Calculated properties

With DFT-PBE, we obtain for BaSrZrTiO6 in Pmmm (remark: doubtful) a reciprocal of the direction-averaged inverse hole effective mass of 1.342 m_e.

Calculations on a sheet of 2H-CdI2 (4L) with PBE+D3(BJ) yield a reciprocal of the direction-averaged inverse hole effective mass of 0.603 m_e.

Calculations on triclinic AlGa2InN6Y2 in P1 with DFT (LDA) yield a reciprocal of the direction-averaged inverse hole effective mass of 1.528 m_e and an E_mix (ref. YGaAlN3 and YGaInN3, both Cm) of -7.721 meV atom⁻¹.

Calculations on hexagonal MoSSe in P63mc with r2SCAN+rVV10 yield a reciprocal of the direction-averaged inverse hole effective mass of 0.744 m_e.

Calculations on rhombohedral AsLi2O12SbSr6 in R-3 with DFT-PBEsol yield a reciprocal of the direction-averaged inverse hole effective mass of 2.061 m_e, a G_Hill of 54.11 GPa, a Young's modulus (Voigt–Reuss–Hill average) of 137.9 GPa, a highest phonon frequency at q = 0 for the cell used in the calculation of 670.6 cm-1, an E_mix (ref. LiSr3SbO6 and LiSr3AsO6, both R-3c) of 1.661 meV atom⁻¹ and a ν (Hill average) of 0.275.

Calculations on monoclinic Al5As10Ga2In3 in Pm with DFT-PBEsol yield a reciprocal of the direction-averaged inverse hole effective mass of 0.130 m_e and an E_mix (ref. In4GaAs5 and Al4GaAs5, both Cm) of 6.460 meV atom⁻¹.

With DFT-PBE, we obtain for a sheet of monoclinic MoS4W in Cm (2L) a reciprocal of the direction-averaged inverse hole effective mass of 0.973 m_e.

Calculations on trigonal Al2AsGaSb2 in P3m1 with DFT-r2SCAN yield a reciprocal of the direction-averaged inverse hole effective mass of 0.134 m_e.

Calculations on monoclinic Pb7S6Se in C2/m with DFT-PBEsol (remark: doubtful) yield a reciprocal of the direction-averaged inverse hole effective mass of 0.123 m_e.

With PBEsol+SOC, we obtain for BaCaRe2H18 in P-3m1 a reciprocal of the direction-averaged inverse hole effective mass of 0.556 m_e.

Calculations on a sheet of trigonal IPZr in P3m1 (2L) with r2SCAN+rVV10 yield a reciprocal of the direction-averaged inverse hole effective mass of 0.398 m_e.

Calculations on triclinic Ag8Cl10LiNa in P-1 with DFT-PBE (remark: doubtful) yield a reciprocal of the direction-averaged inverse hole effective mass of 1.343 m_e.